| Formula | Symmetry | Case | Method | Remark | Substitution energy [eV] |
|---|---|---|---|---|---|
| TaZr₂Ba₃O₉ | No. 164 | Cl_{O} (next to 2 Zr), 1 out of 18 | rev-vdW-DF2 | doubtful: it includes the strain energy of another functional's geometry | 4.25 |